Simulation summary

1. slab model of the tetragonal Hf0.5Zr0.5O2 (100) surface (P42/nmc, free-standing, 8 cation layers), Miller indices referred to a 3.6 × 3.6 × 5.2 Å cell, alternating Hf and Zr planes, 3 O replaced by NH per 37 Å² cell on each surface: LDA on r2SCAN+rVV10 geometries (remark: not checked against measurements; it may have no barrier to the lower form; rough, as the bare film leaves this phase; only metastable) E(products) − E(reactants) per O replaced by NH when the bare slab reacts with NH3 and liberates H2O 1.056 eV
2. slab model of the tetragonal HfO2 (100) surface (P42/nmc, free-standing, 8 cation layers), planes indexed using lattice constants 3.6, 3.6, 5.2 Å, after adsorption of 3 H2O on each face of the 37 Å² cell: one-shot HSE06 on r2SCAN+rVV10 orbitals and geometries (remark: the same calculation in r2SCAN+rVV10 missed its lab check; it may have no barrier to the lower form; rough, as the bare film leaves this phase; only metastable) ΔE per adsorbed H2O with respect to the clean film (negative when adsorption is favored) -1.043 eV
3. slab model of the tetragonal ZrO2 (100) surface (P42/nmc, free-standing, 8 cation layers), 3.6 × 3.6 × 5.2 Å cell setting, each surface with 1 × (2 N in place of 3 O) per 37 Å² cell: r2SCAN+rVV10 (remark: not checked against measurements; it may have no barrier to the lower form; rough, as the bare film leaves this phase; only metastable) ΔE_rxn for the bare film reacting with NH3 to release H2O, per 3 O exchanged for 2 N (negative = exothermic) 5.016 eV